Relaxed structures from a DFT study of these cases:
- an O vacancy with added F near the interface of orthorhombic HfO2(100) on amorphous SiO2
- an O vacancy near the interface of orthorhombic HfO2(100) on amorphous SiO2

They can include metastable forms and reference structures, such as a clean host or a free molecule. Learned potentials proposed many of the starting structures, and made any amorphous part.

A periodic cell (FHf50O174Si37, charge +1), relaxed in r2SCAN:
262
Lattice="11.2608 0 0 0.0512 11.2991 0 0 0 25.829" pbc="T T T"
O 9.647 7.987 0.03
O 6.711 1.087 0.116
O 2.862 5.998 0.142
O 11.172 10.221 0.073
O 4.934 7.641 0.238
O 9.266 1.923 0.305
O 0.344 6.771 0.329
O 7.234 8.849 0.274
O 4.835 4.143 0.429
O 2.471 10.933 0.428
Hf 1.077 4.953 0.95
Hf 2.393 1.852 0.962
Hf 9.061 4.131 0.962
Hf 3.573 9.31 1.127
Hf 11.25 8.572 1.221
Hf 6.8 10.705 1.239
Hf 4.611 5.877 1.299
Hf 10.413 0.618 1.44
Hf 5.873 2.793 1.355
Hf 8.186 7.387 1.414
O 4.215 1.596 1.79
O 10.857 3.694 1.842
O 8.745 10.708 1.751
O 6.549 6.175 1.875
O 1.864 8.427 1.891
O 7.662 3.326 2.427
O 2.008 3.4 2.426
O 5.316 10.059 2.396
O 0.942 1.095 2.461
O 8.851 5.591 2.58
O 9.878 7.905 2.571
O 6.459 1.024 2.711
O 3.196 5.572 2.658
O 4.153 7.878 2.663
O 10.984 10.196 2.69
O 5.277 3.996 3.036
O 0.707 6.12 2.95
O 7.47 8.618 3.012
O 3.017 10.662 3.046
O 9.757 1.621 3.124
Hf 4.593 0.521 3.611
Hf 0.248 2.844 3.617
Hf 7.022 5.099 3.65
Hf 2.409 7.3 3.624
Hf 9.224 9.665 3.721
Hf 7.908 1.814 4.018
Hf 3.407 4.062 4.017
Hf 10.255 6.282 4.023
Hf 5.628 8.56 3.975
Hf 1.251 10.841 3.987
O 3.459 1.96 4.46
O 10.281 4.217 4.523
O 5.785 6.496 4.487
O 1.228 8.746 4.505
O 8.039 11.056 4.528
O 0.487 1.291 5.031
O 5.027 10.319 5.025
O 7.25 3.558 5.058
O 2.719 5.806 5.118
O 9.51 8.08 5.059
O 1.651 3.54 5.218
O 8.416 5.808 5.209
O 6.12 1.3 5.298
O 3.904 8.053 5.253
O 10.655 10.344 5.258
O 4.629 4.246 5.729
O 0.149 6.507 5.74
O 6.896 8.791 5.704
O 2.428 11.044 5.737
O 9.099 2.017 5.768
Hf 2.273 1.797 6.275
Hf 9.046 4.073 6.289
Hf 4.534 6.324 6.275
Hf 0.049 8.603 6.264
Hf 6.8 10.861 6.276
Hf 10.303 0.63 6.608
Hf 8.065 7.397 6.592
Hf 3.617 9.641 6.614
Hf 5.813 2.869 6.657
Hf 1.336 5.112 6.659
O 6.375 6.198 7.116
O 1.888 8.511 7.139
O 4.086 1.729 7.19
O 10.872 3.949 7.172
O 8.619 10.778 7.159
O 0.812 1.132 7.606
O 9.841 7.929 7.638
O 7.585 3.426 7.712
O 3.124 5.636 7.691
O 5.373 10.202 7.655
O 8.728 5.658 7.829
O 10.979 10.17 7.811
O 6.476 1.151 7.94
O 1.959 3.374 7.927
O 4.242 7.94 7.851
O 7.473 8.513 8.349
O 9.714 1.729 8.431
O 5.213 3.929 8.434
O 0.741 6.232 8.357
O 3.043 10.767 8.383
Hf 4.698 0.639 8.949
Hf 0.155 2.871 8.94
Hf 6.896 5.198 8.902
Hf 2.475 7.396 8.868
Hf 9.16 9.704 8.862
Hf 1.193 10.797 9.145
Hf 10.144 6.398 9.175
Hf 7.87 1.917 9.329
Hf 3.391 4.021 9.339
Hf 5.653 8.668 9.286
O 5.632 6.567 9.685
O 1.186 8.73 9.661
O 10.258 4.328 9.834
O 8.17 11.202 9.918
O 3.474 1.944 9.983
O 0.576 1.223 10.134
O 9.538 8.137 10.225
O 2.68 5.808 10.254
O 10.627 10.346 10.335
O 5.093 10.425 10.256
O 7.244 3.7 10.398
O 8.349 5.951 10.382
O 3.831 8.166 10.525
O 6.117 1.452 10.586
O 1.562 3.527 10.625
O 11.229 6.536 11.03
O 6.936 8.911 10.968
O 9.081 2.195 11.143
O 4.593 4.289 11.057
O 2.216 10.821 11.109
Hf 4.404 6.377 11.437
Hf 0.085 8.645 11.42
Hf 2.137 1.557 11.519
Hf 8.984 4.256 11.483
Hf 6.703 10.929 11.633
Hf 9.967 0.431 11.664
Hf 1.193 5.234 11.835
Hf 8.18 7.532 11.826
Hf 5.865 3.036 12.085
O 6.328 6.338 12.141
O 1.805 8.209 12.267
Hf 3.34 9.496 12.263
O 10.786 3.978 12.545
O 8.445 11.028 12.54
O 0.257 1.484 12.662
O 2.941 5.801 12.835
O 3.458 0.975 12.933
O 9.831 8.177 12.874
O 10.983 10.281 12.892
O 8.731 5.789 12.963
O 6.079 1.248 13.089
O 5.164 10.332 13.055
O 7.431 3.779 13.195
O 4.567 7.71 13.154
O 1.882 3.273 13.268
Si 0.267 2.877 13.463
O 7.244 8.238 13.549
O 4.518 3.397 13.573
Si 6.049 7.195 13.562
Si 4.785 0.492 13.749
O 0.758 5.874 13.791
Si 10.293 9.287 13.993
Si 7.764 5.127 14.115
O 2.666 9.826 14.127
Si 3.152 3.483 14.393
Si 2.253 6.101 14.353
O 6.42 5.964 14.592
O 0.283 8.696 14.816
O 11.054 2.749 14.955
O 9.167 9.726 15.064
O 2.877 4.862 15.18
O 2.535 7.427 15.192
Si 1.857 8.901 15.168
O 4.762 0.643 15.371
O 8.652 4.974 15.447
O 2.854 2.32 15.486
O 0.447 0.353 15.984
Si 4.123 1.797 16.346
Si 11.059 1.804 16.265
O 9.223 7.456 16.34
O 5.073 3.127 16.473
O 11.024 5.451 16.451
O 9.521 1.501 16.644
Si 9.466 5.867 16.561
Si 9.115 9.06 16.56
O 1.803 9.522 16.676
Si 0.579 10.48 17.13
O 7.518 2.985 17.246
O 10.409 9.699 17.329
O 7.719 9.334 17.377
O 0.512 2.624 17.459
Si 6.083 3.568 17.657
O 3.757 1.346 17.864
Si 8.631 2.033 17.871
O 6.259 5.151 17.956
O 8.867 5.484 18.022
O 0.909 11.279 18.503
O 7.939 0.797 18.635
Si 7.495 5.774 18.842
Si 7.092 8.908 18.837
O 9.59 2.856 18.895
Si 11.175 3.151 18.858
O 5.59 2.811 18.999
O 7.418 7.354 19.049
O 0.327 4.672 19.126
O 5.488 9.022 19.165
Si 4.353 1.82 19.317
O 1.462 6.937 19.672
O 7.838 9.825 19.946
Si 8.41 0.01 19.969
O 0.485 9.265 19.961
Si 0.322 10.858 19.954
O 10.05 11.262 20.041
O 4.874 0.54 20.132
F 0.548 2.364 20.067
O 7.469 5.083 20.299
Si 1.083 5.497 20.276
O 3.372 2.566 20.376
O 3.1 8.871 20.428
Si 1.594 8.279 20.55
Si 4.715 8.814 20.593
O 2.466 4.891 20.8
O 5.016 4.446 21.127
O 1.044 0.171 21.205
O 7.954 0.851 21.246
O 5.157 7.431 21.316
Si 3.541 3.863 21.361
Si 6.554 4.646 21.56
O 0.129 5.644 21.584
Si 4.771 0.177 21.718
O 5.174 9.912 21.7
O 7.186 3.275 22.114
O 1.112 8.005 22.085
O 3.331 0.404 22.354
Si 7.249 1.699 22.385
Si 1.756 0.557 22.567
O 5.772 1.086 22.599
O 6.514 5.768 22.74
Si 0.45 6.686 22.784
Si 5.469 7.002 22.849
O 3.36 3.662 22.972
O 1.426 2.045 23.132
O 4.096 6.66 23.628
O 8.13 1.514 23.738
O 10.364 6.813 23.668
O 6.173 8.186 23.734
O 1.332 10.808 23.717
O 1.606 6.212 23.802
Si 2.513 2.833 24.082
Si 2.82 6.931 24.613
O 3.352 1.773 24.965
Si 7.907 1.953 25.246
Si 10.145 6.449 25.243
O 2.653 8.451 25.161
Si 5.863 8.666 25.226
Si 1.166 11.05 25.277
O 1.851 3.571 25.442
O 10.63 4.793 25.5
O 7.398 3.442 25.634
O 5.186 10.093 25.608
O 0.596 1.227 25.763
O 8.598 5.901 25.8

A periodic cell (FHf50O174Si37, charge +1), relaxed in r2SCAN:
262
Lattice="11.2608 0 0 0.0512 11.2991 0 0 0 25.829" pbc="T T T"
O 9.639 7.996 0.043
O 11.181 10.232 0.045
O 6.712 1.099 0.129
O 2.865 6.042 0.144
O 4.938 7.66 0.223
O 9.271 1.928 0.317
O 0.346 6.786 0.329
O 7.237 8.856 0.29
O 4.833 4.14 0.441
O 2.466 10.947 0.427
Hf 2.411 1.857 0.955
Hf 9.08 4.133 0.971
Hf 1.093 4.981 0.971
Hf 3.559 9.317 1.111
Hf 11.257 8.589 1.206
Hf 6.81 10.713 1.248
Hf 4.61 5.891 1.274
Hf 10.428 0.62 1.439
Hf 5.878 2.802 1.366
Hf 8.192 7.39 1.424
O 4.231 1.589 1.792
O 8.759 10.704 1.755
O 10.875 3.697 1.854
O 6.548 6.176 1.882
O 1.864 8.427 1.903
O 7.679 3.322 2.435
O 5.339 10.052 2.406
O 0.957 1.09 2.459
O 2.024 3.392 2.451
O 3.214 5.563 2.647
O 8.86 5.591 2.588
O 9.901 7.902 2.574
O 6.477 1.018 2.72
O 4.164 7.875 2.654
O 11.001 10.197 2.682
O 0.725 6.109 2.954
O 7.491 8.607 3.03
O 3.035 10.659 3.041
O 9.773 1.617 3.126
O 5.297 3.971 3.058
Hf 4.611 0.509 3.608
Hf 0.27 2.835 3.615
Hf 7.033 5.09 3.646
Hf 2.425 7.295 3.613
Hf 9.246 9.656 3.716
Hf 7.926 1.807 4.016
Hf 3.422 4.05 4.007
Hf 10.27 6.277 4.02
Hf 5.64 8.549 3.968
Hf 1.272 10.831 3.978
O 3.483 1.947 4.466
O 10.302 4.212 4.527
O 5.797 6.484 4.489
O 1.248 8.736 4.508
O 8.064 11.045 4.534
O 0.511 1.274 5.023
O 5.049 10.306 5.028
O 7.273 3.548 5.062
O 2.739 5.792 5.108
O 9.53 8.069 5.064
O 1.671 3.523 5.22
O 8.433 5.798 5.208
O 6.144 1.284 5.301
O 3.922 8.038 5.251
O 10.674 10.328 5.252
O 4.649 4.23 5.731
O 0.17 6.493 5.74
O 6.913 8.773 5.708
O 2.454 11.023 5.733
O 9.123 2.005 5.769
Hf 2.302 1.778 6.266
Hf 9.072 4.061 6.28
Hf 4.556 6.305 6.263
Hf 0.077 8.586 6.254
Hf 6.826 10.842 6.27
Hf 10.325 0.612 6.594
Hf 5.835 2.854 6.645
Hf 1.357 5.092 6.644
Hf 8.088 7.382 6.586
Hf 3.643 9.621 6.608
O 6.399 6.182 7.113
O 1.912 8.498 7.142
O 4.116 1.706 7.192
O 10.898 3.927 7.17
O 8.641 10.758 7.169
O 0.833 1.106 7.582
O 9.868 7.907 7.645
O 7.612 3.403 7.707
O 3.145 5.612 7.676
O 5.405 10.174 7.66
O 8.756 5.638 7.826
O 11.003 10.143 7.797
O 6.508 1.122 7.938
O 1.991 3.346 7.916
O 4.265 7.917 7.856
O 9.744 1.706 8.433
O 5.243 3.913 8.421
O 0.765 6.207 8.352
O 7.503 8.49 8.356
O 3.08 10.747 8.377
Hf 4.732 0.606 8.937
Hf 0.192 2.843 8.922
Hf 6.922 5.177 8.887
Hf 2.499 7.359 8.856
Hf 9.199 9.668 8.854
Hf 1.225 10.753 9.114
Hf 10.17 6.381 9.172
Hf 7.897 1.894 9.308
Hf 3.423 3.992 9.323
Hf 5.682 8.637 9.282
O 5.663 6.546 9.682
O 1.227 8.69 9.668
O 10.302 4.31 9.838
O 8.242 11.179 9.949
O 3.527 1.917 9.978
O 0.636 1.181 10.081
O 2.718 5.772 10.232
O 9.561 8.115 10.248
O 10.679 10.302 10.322
O 5.113 10.393 10.269
O 7.271 3.669 10.379
O 8.377 5.926 10.375
O 6.16 1.409 10.579
O 1.598 3.478 10.605
O 3.855 8.134 10.555
O 4.642 4.256 11.034
O 11.28 6.532 11.02
O 6.957 8.871 10.973
O 9.09 2.16 11.135
O 2.247 10.77 11.087
Hf 4.448 6.333 11.43
Hf 0.156 8.613 11.421
Hf 2.175 1.508 11.485
Hf 9.003 4.223 11.463
Hf 9.947 0.385 11.602
Hf 6.729 10.885 11.634
Hf 1.199 5.18 11.805
Hf 8.209 7.496 11.827
Hf 5.896 2.988 12.058
O 6.374 6.294 12.14
Hf 3.389 9.473 12.226
O 1.811 8.264 12.39
O 10.792 3.912 12.51
O 0.285 1.417 12.558
O 8.483 10.929 12.553
O 2.965 5.743 12.771
O 3.486 0.886 12.909
O 9.895 8.119 12.919
O 10.998 10.278 12.896
O 8.771 5.742 12.95
O 6.106 1.2 13.082
O 5.212 10.278 13.065
O 7.466 3.725 13.181
O 4.604 7.634 13.183
O 1.872 3.196 13.253
Si 0.258 2.785 13.394
O 4.519 3.327 13.52
Si 6.096 7.135 13.568
O 7.289 8.179 13.56
Si 4.814 0.442 13.749
O 0.766 5.767 13.749
Si 10.202 9.336 13.93
Si 7.818 5.064 14.102
O 2.822 9.828 14.195
Si 3.161 3.413 14.349
Si 2.255 6.008 14.263
O 6.485 5.903 14.6
O 10.907 2.499 14.82
O 0.245 8.925 14.994
O 9.098 9.749 15.04
O 2.913 4.806 15.12
O 2.488 7.328 15.148
Si 2.032 8.849 15.134
O 4.801 0.623 15.376
O 2.856 2.231 15.41
O 8.741 4.89 15.422
O 0.143 0.036 15.849
Si 10.917 1.538 16.112
O 9.021 7.419 16.131
Si 4.104 1.773 16.325
O 4.998 3.145 16.441
Si 8.86 8.984 16.471
Si 0.259 9.867 16.474
O 9.383 1.463 16.589
Si 9.23 5.894 16.604
O 1.785 9.385 16.691
O 0.854 3.523 16.894
O 10.751 5.566 17.053
O 0.758 2.097 17.204
O 7.437 3.208 17.18
O 7.488 9.317 17.266
O 10.222 9.439 17.322
Si 5.959 3.662 17.636
Si 8.652 2.334 17.741
O 3.714 1.361 17.848
Si 11.082 4.252 17.951
O 5.953 5.247 18.023
O 8.473 5.664 17.989
O 9.811 3.312 18.312
F 1.027 0.15 18.621
O 7.982 1.299 18.773
Si 6.912 9.056 18.803
Si 7.178 5.924 18.884
O 5.519 2.857 18.961
O 7.177 7.509 19.125
O 5.334 9.198 19.198
Si 4.263 1.902 19.297
O 0.569 4.53 19.322
O 1.349 7.013 19.718
O 7.75 10.092 19.716
O 10 0.085 19.751
Si 8.415 0.228 19.893
Si 0.319 11.022 19.945
O 0.51 9.444 19.955
O 4.802 0.642 20.131
O 3.26 2.692 20.322
O 7.356 5.198 20.305
Si 1.161 5.551 20.386
O 3.025 8.909 20.535
Si 1.502 8.362 20.594
Si 4.638 8.904 20.659
O 2.606 5.119 20.913
O 0.862 0.477 21.213
O 5.055 4.351 21.177
O 8.061 0.842 21.322
O 5.156 7.522 21.33
Si 3.538 3.915 21.395
Si 6.561 4.667 21.606
Si 4.715 0.292 21.715
O 0.163 5.643 21.653
O 5.098 10.02 21.744
O 7.302 3.322 22.094
O 0.93 8.099 22.091
O 3.248 0.55 22.279
Si 7.285 1.742 22.389
O 5.77 1.195 22.54
Si 1.682 0.71 22.573
O 6.477 5.801 22.765
Si 0.402 6.737 22.825
Si 5.453 7.057 22.863
O 3.354 3.687 22.997
O 1.362 2.176 23.171
O 4.08 6.723 23.63
O 10.311 6.808 23.69
O 6.182 8.234 23.732
O 1.309 10.897 23.679
O 8.117 1.527 23.76
O 1.599 6.328 23.809
Si 2.508 2.88 24.125
Si 2.818 7.006 24.643
O 3.312 1.758 24.945
O 2.661 8.529 25.161
Si 5.872 8.695 25.233
Si 7.907 1.965 25.268
Si 10.135 6.452 25.274
Si 1.173 11.076 25.26
O 1.881 3.605 25.492
O 10.637 4.804 25.521
O 7.404 3.456 25.645
O 5.203 10.122 25.617
O 0.595 1.245 25.768
O 8.592 5.901 25.818

A periodic cell (FHf50O174Si37, net moment 1 μB), relaxed in r2SCAN:
262
Lattice="11.2608 0 0 0.0512 11.2991 0 0 0 25.829" pbc="T T T"
O 9.66 8.004 0.013
O 6.678 1.137 0.137
O 2.898 6.04 0.132
O 11.128 10.261 0.064
O 4.949 7.67 0.241
O 9.247 1.94 0.286
O 0.374 6.804 0.311
O 7.258 8.884 0.331
O 4.834 4.162 0.434
O 2.426 10.924 0.375
Hf 2.394 1.861 0.961
Hf 9.085 4.158 0.959
Hf 1.113 4.991 0.952
Hf 3.549 9.307 1.058
Hf 11.253 8.603 1.201
Hf 6.793 10.746 1.246
Hf 4.616 5.899 1.298
Hf 10.401 0.647 1.446
Hf 5.865 2.829 1.376
Hf 8.211 7.395 1.411
O 4.217 1.615 1.795
O 10.878 3.708 1.834
O 8.734 10.743 1.767
O 6.566 6.188 1.865
O 1.865 8.443 1.877
O 7.672 3.345 2.435
O 2.018 3.408 2.442
O 5.321 10.069 2.384
O 0.937 1.108 2.458
O 3.187 5.582 2.642
O 8.872 5.606 2.573
O 4.156 7.891 2.643
O 9.899 7.922 2.561
O 6.456 1.042 2.727
O 10.982 10.217 2.68
O 0.716 6.135 2.944
O 5.282 4.026 3.045
O 7.491 8.609 3.03
O 3.013 10.694 3.025
O 9.758 1.65 3.124
Hf 4.584 0.527 3.605
Hf 0.26 2.861 3.612
Hf 7.038 5.118 3.645
Hf 2.419 7.321 3.61
Hf 9.23 9.676 3.718
Hf 7.909 1.832 4.022
Hf 3.41 4.078 4.014
Hf 10.271 6.298 4.021
Hf 5.636 8.571 3.957
Hf 1.254 10.856 3.977
O 3.476 1.979 4.462
O 10.292 4.236 4.518
O 5.788 6.506 4.476
O 1.234 8.759 4.493
O 8.054 11.069 4.529
O 0.498 1.303 5.02
O 5.04 10.328 5.011
O 7.257 3.577 5.059
O 2.73 5.821 5.107
O 9.526 8.091 5.055
O 1.661 3.553 5.215
O 8.427 5.823 5.198
O 3.914 8.065 5.238
O 6.14 1.31 5.31
O 10.664 10.355 5.252
O 4.636 4.256 5.731
O 0.165 6.518 5.736
O 6.905 8.799 5.696
O 2.445 11.054 5.721
O 9.111 2.033 5.764
Hf 2.286 1.808 6.269
Hf 9.059 4.087 6.285
Hf 4.546 6.336 6.267
Hf 0.066 8.614 6.258
Hf 6.814 10.867 6.271
Hf 10.312 0.642 6.601
Hf 8.077 7.409 6.586
Hf 3.63 9.649 6.601
Hf 5.822 2.881 6.656
Hf 1.352 5.122 6.654
O 6.388 6.205 7.106
O 1.905 8.52 7.127
O 4.102 1.731 7.18
O 10.89 3.955 7.159
O 8.629 10.789 7.161
O 0.823 1.137 7.582
O 9.859 7.935 7.633
O 5.386 10.205 7.636
O 7.601 3.43 7.707
O 3.139 5.645 7.683
O 8.741 5.668 7.814
O 4.258 7.945 7.84
O 10.988 10.176 7.798
O 1.981 3.378 7.915
O 6.491 1.157 7.952
O 7.492 8.521 8.337
O 9.728 1.734 8.425
O 5.226 3.933 8.43
O 0.759 6.23 8.354
O 3.06 10.773 8.37
Hf 4.714 0.64 8.937
Hf 0.175 2.878 8.93
Hf 6.913 5.199 8.896
Hf 2.494 7.399 8.865
Hf 9.181 9.705 8.859
Hf 1.209 10.782 9.128
Hf 10.158 6.403 9.168
Hf 7.889 1.921 9.333
Hf 3.404 4.023 9.344
Hf 5.672 8.664 9.278
O 1.191 8.721 9.639
O 5.653 6.563 9.678
O 10.248 4.326 9.799
O 8.215 11.209 9.938
O 3.499 1.946 9.97
O 0.615 1.218 10.086
O 9.549 8.143 10.223
O 5.13 10.427 10.221
O 2.711 5.815 10.251
O 10.651 10.343 10.327
O 7.255 3.699 10.39
O 8.36 5.959 10.371
O 3.858 8.162 10.52
O 6.142 1.446 10.612
O 1.577 3.534 10.602
O 11.232 6.534 11.013
O 6.955 8.905 10.956
O 9.094 2.196 11.14
O 4.618 4.273 11.061
O 2.221 10.794 11.096
Hf 4.435 6.37 11.438
Hf 0.112 8.635 11.415
Hf 2.148 1.545 11.484
Hf 8.993 4.262 11.462
Hf 9.941 0.408 11.649
Hf 6.702 10.911 11.637
Hf 1.224 5.267 11.844
Hf 8.203 7.537 11.834
Hf 5.874 3.014 12.108
O 6.357 6.335 12.142
O 1.799 8.168 12.269
Hf 3.312 9.451 12.266
O 10.807 3.986 12.473
O 0.267 1.475 12.588
O 8.436 11.022 12.559
O 3.007 5.771 12.837
O 3.449 0.956 12.906
O 9.865 8.166 12.884
O 10.987 10.288 12.894
O 8.753 5.778 12.951
O 5.156 10.298 13.006
O 6.053 1.219 13.131
O 1.89 3.255 13.228
O 7.449 3.768 13.203
O 4.592 7.695 13.161
Si 0.27 2.873 13.374
O 7.271 8.233 13.547
O 4.522 3.372 13.586
Si 6.079 7.191 13.562
Si 4.748 0.431 13.731
O 0.793 5.816 13.776
Si 10.329 9.28 13.998
Si 7.799 5.12 14.114
O 2.719 9.81 14.147
Si 2.274 6.078 14.329
Si 3.142 3.45 14.376
O 6.464 5.963 14.599
O 10.974 2.704 14.832
O 0.325 8.72 14.834
O 9.21 9.694 15.096
O 2.866 4.822 15.18
O 2.534 7.397 15.205
Si 1.903 8.899 15.185
O 4.629 0.473 15.358
O 2.788 2.253 15.42
O 8.715 4.968 15.433
O 0.543 0.363 15.945
Si 11.141 1.812 16.169
Si 3.976 1.625 16.32
O 9.412 7.431 16.355
O 5.019 2.861 16.456
O 9.63 1.49 16.645
Si 9.358 5.847 16.648
Si 9.236 9.029 16.589
O 1.862 9.55 16.697
O 10.82 5.235 16.995
Si 0.636 10.522 17.127
O 0.639 2.791 17.211
O 7.479 2.821 17.192
O 10.509 9.694 17.338
O 7.877 9.304 17.485
Si 6.007 3.233 17.662
O 3.54 1.231 17.845
Si 8.808 2.207 17.821
Si 11.135 3.989 17.991
O 5.964 4.793 18.009
O 8.487 5.633 17.976
O 0.747 0.116 18.484
O 9.738 3.339 18.495
O 6.528 7.217 18.47
Si 7.073 5.732 18.711
Si 7.117 8.677 18.794
O 8.411 1.142 18.951
O 5.565 2.39 18.971
O 0.75 4.441 19.24
Si 4.155 1.668 19.311
O 5.806 9.362 19.47
O 1.575 6.919 19.684
O 8.34 8.649 19.901
O 0.902 9.369 19.903
Si 0.426 10.879 19.968
O 4.46 0.368 20.199
O 3.285 2.611 20.328
O 7.317 5.325 20.256
Si 1.251 5.477 20.339
O 10.103 10.892 20.272
Si 9.063 0.839 20.383
O 3.344 8.746 20.535
Si 1.804 8.249 20.574
Si 4.936 8.908 20.78
F 9.905 2.07 20.917
O 2.633 5.018 20.991
O 1.077 0.468 21.107
O 5.094 4.29 21.081
O 7.851 0.623 21.399
Si 3.601 3.824 21.393
O 5.469 7.507 21.391
Si 6.592 4.638 21.523
O 0.2 5.647 21.565
Si 4.638 0.215 21.81
O 7.352 3.261 21.899
O 5.202 9.998 21.958
O 1.164 8.018 22.058
Si 7.183 1.728 22.362
O 3.238 0.391 22.529
O 5.629 1.316 22.464
Si 1.668 0.685 22.579
O 6.511 5.64 22.801
Si 0.5 6.698 22.77
Si 5.587 6.97 22.918
O 3.475 3.601 23.004
O 1.407 2.178 23.151
O 4.15 6.716 23.604
O 8.003 1.579 23.747
O 10.415 6.823 23.654
O 1.121 10.925 23.66
O 1.664 6.236 23.784
O 6.333 8.1 23.825
Si 2.556 2.859 24.123
Si 2.865 6.97 24.605
O 3.325 1.744 24.981
O 2.691 8.498 25.11
Si 10.177 6.469 25.238
Si 1.107 11.099 25.249
Si 7.868 2.003 25.266
Si 5.915 8.677 25.255
O 1.904 3.606 25.474
O 10.658 4.818 25.505
O 5.228 10.113 25.573
O 7.391 3.495 25.656
O 0.572 1.273 25.774
O 8.622 5.92 25.788
